CTe2 in Pa-3 | r²SCAN+rVV10 | calculated smallest direct gap 1.493 eV
Ba3OP2Zn in P4/mmm | PBEsol+U | calculated smallest direct gap 0.451 eV
LiCuZnHfS4 in P222 | HSE | calculated smallest direct gap 2.686 eV | hole mass (harmonic mean over directions) 1.364 m_e
NO2SrTa in Pmc21, +2% [010] uniaxial strain | HSE | calculated smallest direct gap 2.456 eV | median energy of the optical transitions 8.157 eV | energy relative to the unstrained cell 3.714 meV/atom | uniaxial stress, positive in tension 4.494 GPa [measured: unstrained NO2SrTa (perovskite, I4/mcm): optical gap 2.1 eV (powder, 298 K, diffuse reflectance onset)]